Simulation summary

According to BLYP+D3(BJ), rhombohedral ordered In0.2Al0.8P [R3m] (+1% biaxial strain in the (0001) plane) has a theoretical band gap of 1.34 eV.
At the r²SCAN level, Li2RhO2F [P-3m1] shows a lowest optical phonon at the zone centre (negative if imaginary) of 118.4 cm⁻¹, a mean electronic relative permittivity of 4.659, a long-wavelength refractive index (mean over directions) of 2.158 and a birefringence (extraordinary less ordinary index) of -0.650.